Ba2SrB2O6 (space group R-3m), La substituting for Sr, 1 in 4 / r2SCAN meta-GGA / lattice constant a: 5.488 Å / lattice constant c: 19.21 Å / mean distance from the doped site to its 6 nearest neighbours: 2.437 Å / change in volume per atom: 1.095 %